First-principles data

nickel (Fm-3m, cubic)
functional: PBEsol
bulk modulus: 228 GPa
expt.: bulk modulus 190 GPa (polycrystal, 300 K)

orthorhombic niobium oxyphosphate (Pnma, orthorhombic), ε = +2% along [100], all other strain components zero
functional: PET-OMat-S+D3(BJ) (machine-learned potential)
energy relative to the unstrained cell: 4.364 meV/atom
uniaxial stress, positive in tension: 4.644 GPa